First-principles data

When an anatase cell of 8 TiO2 units with scandium replacing 1 of the titanium atoms and 1 Li in the interstices (lowest arrangement found, stress-free, space group P1, the ideal anatase cell's axes a ≤ b) is calculated with r²SCAN+rVV10 (remark: not checked against measurements; functionals give different space groups; includes local shifts around the defects), the average Ti polar off-centering along a is 0.010 angstrom, the mean polar off-centring of titanium along the b axis is 0.003 angstrom and the mean Ti polar displacement along the c axis is 0.003 angstrom.

We ran DD-PBE0 on HSE06 geometries on Ga on As's site in zinc-blende GaAs (F-43m) (charge -1, spin 1/2, about C3v symmetry, nucleus: As with 4 Ga at 2.45 to 2.46 Å, 4.1 Å from the atom with the most spin, mean of 3 alike) (remark: the isotropic part lacks core polarization) and found that its isotropic part of the ⁷⁵As hyperfine interaction is 31.7 MHz and its axial component T of the As-75 hyperfine tensor (A∥ = a_iso + 2T) is 16.1 MHz.

When an O atom (bonded to 1 In, 1 Ga and 2 Zn at 1.92 to 2.17 Å) in amorphous indium gallium zinc oxide with an atomic ratio of In:Ga:Zn = 3:1:1 (defect-free, quenched sample 2) is calculated with LAK on r²SCAN geometries (remark: such values missed their lab check; a learned potential made the glass), the NQCC C_Q for ¹⁷O is -2.17 MHz.

When an extra Sn atom in hydrogenated amorphous silicon nitride (SiN:H) with 20% H (charge +1, Fermi level at mid-gap, mean over cells' lowest sites) is calculated with DD-PBE0 on r²SCAN geometries (remark: not checked against measurements; the glass is a bond-switching model; the guest binds to a flaw of the glass in some cells), the formation energy with μ_Sn set to the energy of an isolated Sn atom is -0.69 eV.

When rutile TiO2 with 1 Y for Ti and 1 Sb for Ti in 8 formula units (lowest arrangement found, stress-free, space group C2/m) is calculated with r²SCAN+rVV10 (remark: not checked against measurements), the maximum displacement d_max of O from its ideal site is 0.25 angstrom.

When the Ni adatom on Si-terminated fluorite NiSi2(311) (ideal cut, lowest-energy termination) is calculated with GGA-PBEsol (remark: not checked against measurements; its lowest form is Ni on Si's site plus Si adatom; which defect holds an off-stoichiometry is unsure; a lower form of the defect may exist; this ideal face wouldn't be stable in equilibrium), the effective formation energy (stoichiometric bulk reference, 300 °C) is 0.67 eV.

We ran DLPNO-CCSD(T)/CBS//B3LYP-D4 plus ωB97M-V/SMD solvation on the aqueous reaction HF + Si(OH)3(CH2OH) → CH3OH + SiF(OH)3 (undissociated molecules at 1 mol/L in pure water, no explicit solvent) (remark: checked against only a few measurements; the continuum hydrates HF too weakly) and found that its ΔrG(25 °C) is -155.0 kJ mol⁻¹.

When the reaction SiMe2(NMe2)2 → C6H17N2Si* + H* (by C-H scission; SiMe2(NMe2)2 = bis(dimethylamino)dimethylsilane) on W(110) (clean surface) (1.13 nm² cell) is calculated with RPBE//r²SCAN+rVV10 (remark: r2SCAN+rVV10 missed its lab check on barriers), the activation energy Ea referenced to the adsorbed state is 0.37 eV and the TS energy relative to separated reactants is 0.99 eV.

When a silicon vacancy close to the Si(001)/Si3N4 interface (9.3 Å into the Si from interface 2, at a site bonded to 4 Si) is calculated with TASK (remark: one site in one model; shallow levels aren't counted; a nearby site is lower; a lower state of another sort isn't counted; the defect moves or rebonds away from this site), the equilibrium trap charge state with EF at Ev of Si is 0.00 e and the q(EF = EC), Si is -2 e.

When cleavage of the FeCl(CO)–CO bond in gas-phase FeCl(CO)2 is calculated with r²SCAN-D4//ωB97X-D3(BJ) (remark: not checked against measurements; a ground state's spin is unsure), the bond dissociation energy at 0 K is 1.06 eV.

We ran harmonic transition-state theory on optB88-vdW//rev-vdW-DF2 on the reaction CCHCHCHCCHCHC* → CHCHCHC* + CCHCHC* on Rh(111) precovered with 3.0 I per nm² (1.01 nm² cell) (remark: the same calculation in rev-vdW-DF2 missed its lab check on clean surfaces' barriers) and found that its base-10 logarithm of the forward reaction rate constant in s⁻¹ at 200 °C is 2.8, its base-10 logarithm of the forward reaction rate constant in s⁻¹ at 300 °C is 4.8, its base-10 logarithm of the forward reaction rate constant in s⁻¹ at 400 °C is 6.1 and its log10(k_rev/s⁻¹) at 300 °C, per site at unit coverages is 2.4.

We ran HSE06 (relaxed in HSE06) on one extra H2O molecule (intact or dissociated into two OH groups) in amorphous In-Ga-Zn-O (In:Ga:Zn = 5:1:3) (mean over sites beside voids) (remark: a learned potential made the glass; not checked against measurements, and a related check on crystals missed) and found that its energy of two hydroxyls relative to the intact molecule is -0.88 eV.

We ran r²SCAN on an interstitial F atom (F_i) in GaN (gallium nitride) (charge +1, atom: F with 1 N at 1.52 Å and 1 Ga at 1.92 Å, part of the defect) and found that its ground-state q_Bader(F) is -0.55 e.

When NH3 on an otherwise clean Ta(110) surface (coverage 0.81 per nm², intact) is calculated with RPA@PBEsol//r²SCAN+rVV10 (remark: not checked against measurements), the Ead (negative values indicate attraction to the surface) is -1.03 eV.

We ran r²SCAN on an interstitial H atom neighboring Al-site C (H_i–C_Al) in α-alumina (No. 167) (charge +2, C1 symmetry, local vibrational mode: the 3rd highest of 6) (remark: may depend on the cell's size and k-points) and found that its fractional contribution of the defect's carbon atom to the kinetic energy of the mode is 0.74, its fractional contribution to the mode's kinetic energy from the largest contributor of 3 oxygen atoms 1.29 Å from the defect's carbon is 0.15, its fractional contribution to the mode's kinetic energy from the 2nd largest contributor of 3 oxygen atoms 1.29 Å from the defect's carbon is 0.05, its fraction of the mode's kinetic energy on an O atom 1.29 Å from the defect's C (3rd largest fraction among 3 such atoms) is 0.04 and its inclination to the c axis of the motion of the carbon atom in the defect is 90 °.

When the reaction O-Co(C5H5)* + H2O + H2O → O-Co(OH)* + CpH + H2O (co-reactant's ligand exchange; following O-H* + CoCp2 → O-Co(C5H5)* + CpH; the grafted Co is bonded to one O and one OH of the surface) on hydroxylated α-cristobalite SiO2(101) with 4.9 single silanols per nm² (1.63 nm² cell) is calculated with transition-state theory on rev-vdW-DF2//r²SCAN+rVV10 (remark: r2SCAN+rVV10 missed its lab check on barriers; a spin crossing wasn't calculated; the products lie above the transition state; the reference surface isn't in its lowest form; the reference surface relaxed to a lower form), the log10 of the rate constant in s⁻¹ from the adsorbed state at 100 °C is 2.4, the log10 of the rate constant in s⁻¹ from the adsorbed state at 200 °C is 4.2, the log10 of the rate constant in s⁻¹ from the adsorbed state at 300 °C is 5.3 and the log10 of the rate constant in s⁻¹ from the adsorbed state at 400 °C is 6.1.

We ran r²SCAN + Landauer transport on Ru at the Σ3 STGB (boundary plane (111), tilt axis [1-10]) in bcc Mo (substituting for Mo, 2.91 solute atoms per nm²) (remark: this method missed its lab check on pure metals' clean boundaries; may not be converged) and found that its added area-specific resistance vs. the undoped boundary is 0.15 fΩ m², its RA product is 0.936 fΩ m², its ⟨R⟩, average electron reflection probability is 53.1 % and its area-normalized Landauer conductance is 0.5674 ×10¹⁵ S/m².

When the reaction Hf(MeCp)2Me(OMe) → Hf(MeCp)2Me* + OMe* (Hf(MeCp)2Me(OMe) = methoxo(methyl)bis(methylcyclopentadienyl)hafnium) on TiN(100) (clean surface) (1.16 nm² cell) is calculated with optB88-vdW//r²SCAN+rVV10 (remark: not checked against measurements), the energy of the adsorbed products relative to the separated reactants, with surface annealing is -1.16 eV.

When gaseous Ni(tfac)2 (tfac: trifluoroacetylacetonato) is calculated with PBE0-D3(BJ) (remark: a ground state's spin is unsure), the R(Ni-O), central atom-ligand is 1.859 angstrom, the IAO charge on the central Ni is 1.12 e and the QTAIM atomic charge q(Ni) at the central atom is 1.20 e.

When a missing Si atom (VSi) in C54-titanium disilicide is calculated with GGA-PBEsol (remark: not checked against measurements), the lowest eigenvalue of the elastic dipole tensor (positive for lattice expansion) is -2.4 eV, the intermediate eigenvalue of the elastic dipole tensor (positive for lattice expansion) is -1.7 eV and the largest eigenvalue of the defect force-dipole tensor (positive when the defect expands the lattice) is 1.5 eV.

When the electron-induced dipolar dissociation of gaseous W(CF3)F5 into F⁻ and rearranged W(CF3)F4⁺ is calculated with B2GP-PLYP-D3(BJ)//ωB97X-D3(BJ) (remark: not checked against measurements), the Eth (thermochemical, 0 K) is 10.00 eV.

When gaseous nPrSH (name: 1-propanethiol) is calculated with ωB97M-V without VV10//ωB97X-D3(BJ), the molecular dipole moment is 1.60 D.

We ran HSE06 on r²SCAN+rVV10 geometries on a Pca2_1 HfO2 (001) slab in vacuum (6 cation layers) (polar axis c, 1×2 cell, with 2 × (OH⁻ added on the positive face and H⁺ added on the negative face) per 52 Å² cell) (remark: this method missed its lab check; sensitive to the arrangement of H; the k-mesh can miss a band edge) and found that its ionisation potential from the bulk valence band maximum at the positively polarised face is 7.63 eV and its ionisation energy from the bulk band edge (polarisation's negative face) is 6.46 eV.

When Bi on Zr's site in monoclinic ZrO2 (P21/c) (charge -1) is calculated with r²SCAN (remark: such values missed their lab check), the initial-state ΔEB(O 1s), defective minus perfect crystal, for a single atom 2.2 Å from the defect centre (lower signed value of 2 site types there) is -0.27 eV, the O 1s BE shift vs. defect-free bulk in the initial-state approximation (single atom 2.2 Å from the defect centre, higher-valued of 2 environments at this distance) is -0.14 eV, the initial-state O 1s core-level binding energy shift relative to the pristine crystal for an atom 2.3 Å from the defect center is -0.18 eV, the initial-state O 1s core-level binding energy shift relative to the pristine crystal, averaged over 2 atoms at 2.4 Å from the defect center (lower value of 2 inequivalent site types at that distance) is -0.35 eV, the O 1s BE shift vs. defect-free bulk in the initial-state approximation (single atom 2.4 Å from the defect centre, higher-valued of 2 environments at this distance) is -0.21 eV and the initial-state O 1s core-level binding energy shift relative to the pristine crystal for an atom 2.5 Å from the defect center is -0.43 eV.

When the B20 CoSi(001) / 7 atomic planes of N-terminated rock-salt TiN(111) / B20 CoSi(001) junction (listed from the bottom up, matched at 5:12:5 surface cells, strained by up to 2.4%, each crystal's close-packed rows turned from the last one's by 7° then 7°) is calculated with r²SCAN (remark: an idealized interface), the perpendicular distance from the topmost atomic plane of the lower CoSi to the lowest atomic plane of TiN is 1.99 angstrom, the shortest Si–N interatomic distance at the lower CoSi/TiN interface is 1.78 angstrom, the shortest Si–Ti interatomic distance at the lower CoSi/TiN interface is 2.76 angstrom, the shortest Co–N interatomic distance at the lower CoSi/TiN interface is 1.86 angstrom and the shortest Co–Ti interatomic distance at the lower CoSi/TiN interface is 2.64 angstrom.

We ran rev-vdW-DF2//r²SCAN+rVV10 on the etch reaction CoCl2(s) + 2 Hacac(g) → Co(acac)2(g) + 2 HCl(g) of crystalline CoCl2 (R-3m) (remark: only r2SCAN+rVV10 has a lab check's verdict; another spin state is close in energy) and found that its overall reaction energy per removed atom is 1.54 eV.

We ran r²SCAN on an O atom (bonded to 1 In and 3 Zn; 3.31 Å from the defect) at an O vacancy holding two H (charge +2; as one H on metal and a hydroxyl; the missing O was bonded to 3 In and 1 Zn; nearest metals Zn at 2.1 Å, In at 2.1 Å, In at 2.2 Å, In at 2.7 Å and Zn at 2.8 Å) in amorphous In-Zn-O with In:Zn = 1:3 (remark: such values missed their lab check; a learned potential made the glass) and found that its NQCC C_Q for ¹⁷O is 1.26 MHz and its quadrupole asymmetry parameter η is 0.15.

When the removal of one surface atom as Al(g) on initially bare Al(111), after adsorbing 3.6 N per nm² (0.83 nm² cell) is calculated with rev-vdW-DF2//r²SCAN+rVV10 (remark: not checked against measurements; a rebuilt layer, which a real surface needn't reach; an upper bound), the energy required for removal at the least strongly held site found, any ligands being taken from the surface is 4.15 eV.

When an O atom (bonded to 1 Ga and 2 Zn; 2.55 Å from the defect) at interstitial H (charge -1; as H on metal; nearest metals Zn at 1.6 Å, Zn at 2.0 Å, Zn at 2.6 Å, Ga at 3.1 Å and Ga at 3.2 Å) in underdense amorphous InGaZnO4 of density 5.53 g/cm³ is calculated with r²SCAN (remark: such values missed their lab check; a learned potential made the glass; usually not the lowest form at this charge), the NQCC C_Q for ¹⁷O is 2.95 MHz and the quadrupole asymmetry parameter η is 0.29.

We ran r²SCAN+rVV10 on SiCl4 adsorbed on bare Nb(110) (coverage 0.81 per nm², reacted: split into SiCl (on Nb) and 3 × Cl (on Nb), 3 Si-Cl bonds opened) (remark: this method missed its lab check; other products may be lower) and found that its E_ads for reactive adsorption from the gas phase (negative if exothermic) is -7.18 eV.

When the reaction CHO2* + H* → H2 + CO2* at a full inhibitor layer of HCOOH (bound by HCOOH + NH2* → CHO2* + NH3; 4.3 per nm²) on a-Si3N4 surface bearing 4.3 NH2 groups and 4.3 NH groups per nm² (1.16 nm² cell) is calculated with ωB97M-V//r²SCAN+rVV10 (remark: r2SCAN+rVV10 missed its lab check on layers' densities and losses; its edge-sharing tetrahedra may be unusually reactive; one patch of a glass that a learned potential made; the slab has a lower form), the activation energy Ea is 3.90 eV and the energy of reaction to the separated products is 2.10 eV.

We ran scalar-relativistic MP2 on an isolated pair of neutral V and Co atoms (lowest electronic state found, relative to the separate atoms) (remark: not checked against measurements; far from CCSD(T), as second order isn't enough) and found that its two-body interaction energy at 1.1 Å separation is 24.50 eV, its two-body interaction energy at 1.5 Å separation is -5.819 eV and its two-body interaction energy at 1.8 Å separation is -5.382 eV.